Simulation summary

rutile SnO2 (space group P42/mnm) / mBEEF / calculated minimum direct band gap 1.676 eV; vs measured: band gap = 3.6 eV (n-type)
MgCd2Te3 (space group P3m1) / HSE / calculated minimum direct band gap 1.873 eV
W2CrSe4Te2 (space group P3m1), -1.2% strain applied along the [0001] axis / r2SCAN+rVV10 (remark: not the ground state; doubtful) / calculated minimum direct band gap 0.725 eV
Y2SiBr2 (space group R-3m) / HSE06+D3(BJ) / calculated minimum direct band gap 0.883 eV
Y2CN2O2 (space group P-3m1) / DFT-LDA / calculated minimum direct band gap 3.818 eV
SnPbSi2O8 (space group C2/m) / HSE / calculated minimum direct band gap 2.714 eV
ZnAlPS (space group R3m) / PBE0-1/3 / calculated minimum direct band gap 4.410 eV
rock-salt CaO (space group Fm-3m), at 8 GPa / DFT-LDA / calculated minimum direct band gap 3.735 eV; vs measured: CaO (NaCl type, Fm-3m) at ambient pressure: smallest direct gap = 6.88 eV (single crystal, 2 K, direct gap at X point)
MgV2O6 (magnesium metavanadate) (space group C2/m), -2.4% biaxial strain in (010), no Poisson relaxation / HSE / calculated minimum direct band gap 4.449 eV
Al4CN2O (space group I-42m) / HSE / calculated minimum direct band gap 3.580 eV
15R-zinc(II) sulfide (space group R3m) / MS0 / calculated minimum direct band gap 2.812 eV; vs measured: ZnS (sphalerite, F-43m): band gap = 3.6 eV (at Γ)
CsKLi2Te2 (space group P-3m1) / HSE / calculated minimum direct band gap 3.324 eV